Computed values

## Si in Fd-3m, recoiling Si atom, bonded to 4 Si, 144-atom cell at 0 K, kicked along [0.69 1 -0.38], 54° from pointing at a bonded neighbour, on a line that passes 1.2 Å from the Si atom 4.3 Å ahead, one trajectory after a recoil of 11.9 eV
PBEsol on r²SCAN geometries results
remark: not checked against measurements
potential energy over the perfect crystal's (at the trajectory's highest frame): 9.05 eV

## As1 Ga1 in F4̄3m, primary knock-on arsenic atom, bonded to 4 Ga, 144-atom cell at 0 K, kicked about 3° off [100], 52° from pointing at a bonded neighbour, on a line that passes 1.9 Å from the Ga atom 4.3 Å ahead, one trajectory after a recoil of 13.1 eV
PBEsol on r²SCAN geometries results
remark: not checked against measurements
potential energy over the perfect crystal's (at the trajectory's highest frame): 9.83 eV

## N4 Si3, primary knock-on silicon atom, β-Si3N4 structure, bonded to 4 N, 182-atom cell at 0 K, kicked about 3° off the line of one of its bonds, towards that neighbour, 3° from pointing at a bonded neighbour, 90° from the c axis, on a line that passes 0.1 Å from the N atom 1.7 Å ahead, one trajectory after a recoil of 22.6 eV
r²SCAN molecular dynamics results
potential energy over the perfect crystal's (at 37.58 fs): 15.72 eV
potential energy over the perfect crystal's (at 55.97 fs): 15.73 eV
potential energy over the perfect crystal's (at 83.86 fs): 14.90 eV
potential energy over the perfect crystal's (at 122.43 fs): 14.82 eV
potential energy over the perfect crystal's (at 184.24 fs): 14.10 eV
potential energy over the perfect crystal's (at 275.46 fs): 13.09 eV

## Al2 O3, primary knock-on oxygen atom, corundum structure, bonded to 4 Al, 190-atom cell at 0 K, kicked along [-0.23 1 -0.77 0.51], 55° from pointing at a bonded neighbour, on a line that passes 0.7 Å from the O atom 2.6 Å ahead, one trajectory after a recoil of 39.1 eV
r²SCAN molecular dynamics results
potential energy over the perfect crystal's (at 27.37 fs): 25.42 eV
potential energy over the perfect crystal's (at 42.4 fs): 26.74 eV
potential energy over the perfect crystal's (at 62.84 fs): 28.00 eV
potential energy over the perfect crystal's (at 92.33 fs): 24.91 eV
potential energy over the perfect crystal's (at 138.94 fs): 22.40 eV
potential energy over the perfect crystal's (at 208.87 fs): 21.29 eV